DFT results

* (110) NbWO4 surface in I4_1md: r2SCAN workfunction 4.96 eV
* Y2CoNi in I4_1md: r2SCAN volume per atom 20.7 Å³/atom
* Ni2FeSbO6 in R3, transition: Curie: HSE06 fit to orders mean-field Curie temperature from HSE06 energy mapping 233 K, HSE06 Weiss constant from a fit to ordered spin states -118 K, magnon bandwidth W from a fit to HSE06 energies of magnetic configurations 59 meV, Dsw (HSE06 energy mapping) 111 meV Å²
* Co5Rh4Be3 in P4/mmm: r2SCAN total magnetic moment per atom 0.00 μB per atom
* LiCuZnIn2Te5 in P1: r2SCAN+rVV10 K0 40 GPa
* Te2S3 in P1: r2SCAN+rVV10 formation enthalpy 0.02 eV/atom
* C15 SrPt2: r2SCAN shear modulus G 55 GPa, elastic modulus 146 GPa
* K3OsNb2O6(BO3)2 in Ima2: HSE06 total magnetic moment per atom 0.00 μB per atom
* La2FeAlO6 in R-3: r2SCAN+U formation enthalpy -3.26 eV/atom
* (114) BaNi2N2 surface in I4/mcm: r2SCAN E_surf 0.73 J m-2
* SrCaS2 in R-3m: r2SCAN volume per atom 25.3 Å³/atom
* Sm2Mn2AlGe2Si in Amm2: r2SCAN (remark: 4f moments left out) total magnetic moment per atom 0.00 μB per atom